Computed values

## magnesium sulphite (MgSO₃) (space group Pnma, #62)
r2SCAN meta-GGA results
splitting of the top two valence bands: 0.00 eV

## ThMgSi₂ (space group I4₁/amd, #141)
r2SCAN meta-GGA results
reflectance trough wavelength: 400 nm
R_min at the reflectivity dip: 50 %

## YPtGa₃ (space group I4mm, #107)
r2SCAN meta-GGA results
elastic constant C11: 142 GPa
elastic constant C12: 65.8 GPa
elastic constant C13: 96.4 GPa
elastic constant C33: 163 GPa
elastic constant C44: 32.8 GPa
elastic constant C66: 42.7 GPa

## Li₄Be₃(PO₄)₃I (space group P4̄3n, #218)
r2SCAN meta-GGA results
mean Bader atomic volume of lithium: 3.3 Å³
mean Bader atomic volume of beryllium: 1.3 Å³
mean Bader atomic volume of phosphorus: 2.7 Å³
mean Bader atomic volume of oxygen: 16.0 Å³
mean Bader atomic volume of iodine: 53.7 Å³

## C₁₂H₁₀O₁₆Tb₂ (space group P1̄, #2)
r2SCAN+rVV10 results
remark: 4f levels left out
calculated band gap: 3.64 eV

## BaNbRuAs₂ (space group I4̄m2, #119)
r2SCAN meta-GGA results
first-neighbor distance r(Nb–As): 2.56 angstrom
first-neighbor distance r(Ru–As): 2.56 angstrom
first-neighbor distance r(Ba–As): 3.42 angstrom

## CoGa₂Al (space group Cmcm, #63)
r2SCAN meta-GGA results
Ga NQCC (absolute value): 20.1 MHz
max. NQR freq. (Ga): 10.3 MHz
electric field gradient Vzz at Al: -3.69 ×10²¹ V/m²
quadrupole asymmetry parameter for aluminum: 0.68
Al NQCC (absolute value): 13.1 MHz
max. NQR freq. (Al): 3.65 MHz

## strontium gallium sulfide (SrGa₂S₄) (space group Cccm, #66)
HSE06 hybrid DFT results
calculated band gap: 3.86 eV
lab value: SrGa2S4 (orthorhombic, Fddd): band gap = 4.4 eV